Calculated properties

| Compound | Case | Method | Remark | Bond dissociation enthalpy at 298 K [kJ/mol] |
|---|---|---|---|---|
| gas-phase reaction Zn(dmamp)2 → Zn(dmamp) + dmamp | dmamp: 1-dimethylamino-2-methyl-2-propoxo | r²SCAN-D4//PBE0-D3(BJ) | not checked against measurements | 376.5 |